Mg12Ga14Sn2Se21S14 in P-3 by HSE06+D3 -> calculated band gap Eg 0.8 eV
potassium cadmium arsenide KCdAs in Pnma by G0W0 with spin-orbit coupling -> calculated band gap Eg 0.3 eV
Cs3K(TeO3)2 in P-1 by HSE06 -> calculated band gap Eg 4.6 eV
BaSrSiO4 in P21/c by HSE06 -> calculated band gap Eg 6.6 eV
LS2 in Pbcm by HSE06 -> calculated band gap Eg 7.1 eV
Th2MgZnAs2N2 in P-4m2 by r2SCANh -> calculated band gap Eg 1.8 eV
La2CoCuGe2N2 in P-4m2 by PBEsol -> calculated band gap Eg 0.0 eV
copper tungsten oxide Cu3WO6 in Pa-3 by HSE06 -> calculated band gap Eg 3.4 eV
Ti10C9Sb2 in P-3m1 by r2SCAN -> calculated band gap Eg 0.0 eV
aluminum zirconium nitride Al12Zr35N25 in C2/m by PBEsol -> calculated band gap Eg 0.0 eV
CeNiGe3 in I4mm by LDA -> calculated band gap Eg 0.0 eV [experiment: CeNiGe3 (Cmmm): band gap 0 eV (a metal, no gap)]
hafnium rhodium boride Hf7Rh2B10 in Cmmm by r2SCAN -> calculated band gap Eg 0.0 eV
AlSiTe3 in P-31m by HSE06 with spin-orbit coupling -> calculated band gap Eg 1.5 eV
AgTa2O6 in Pbcn by r2SCAN -> calculated band gap Eg 0.8 eV
Li3Ca9Nd3Mg34Zn9 in R3m by r2SCAN (remark: 4f levels left out) -> calculated band gap Eg 0.0 eV
lithium thulium zirconium selenide LiTmZrSe4 in P4122 by HSE06 (remark: 4f levels left out) -> calculated band gap Eg 1.8 eV
Rb3Sc2AlF12 in P31 by r2SCAN -> calculated band gap Eg 7.1 eV
Ba2Sr2ZnTiSb2O12 in R-3 by HSE06 -> calculated band gap Eg 4.2 eV
cadmium hafnate in Pnma by DD-RSH-CAM with spin-orbit coupling -> calculated band gap Eg 5.0 eV
thallium yttrium selenide TlYSe2 in R-3m by HSE06 -> calculated band gap Eg 1.8 eV
rubidium aluminum hafnium nitride RbAl2Hf2N5 in P-3m1 by r2SCAN+rVV10 -> calculated band gap Eg 2.0 eV
lanthanum orthotantalate in Pbcm by HSE06 -> calculated band gap Eg 4.2 eV
potassium metazirconate in Pnma by G0W0 with spin-orbit coupling -> calculated band gap Eg 6.1 eV
selenious anhydride in P21/c by vdW-DF-cx -> calculated band gap Eg 2.8 eV